[DFT-r2SCAN] Cu₃PtLa₂Ge₄ (space group P4̄m2): modulus of elasticity in shear = 45.6 GPa, Young's modulus (Y) = 120 GPa, ν = 0.31, crystallographic density Dx = 8.58 g/cm³, bulk modulus = 108 GPa, elastic anisotropy index Aᵁ = 0.21
[DFT-r2SCAN] Ru₂ScY₂ (space group Immm): modulus of elasticity in shear = 31.0 GPa, Young's modulus (Y) = 83.9 GPa, ν = 0.35, crystallographic density Dx = 6.57 g/cm³, bulk modulus = 93.5 GPa, elastic anisotropy index Aᵁ = 0.50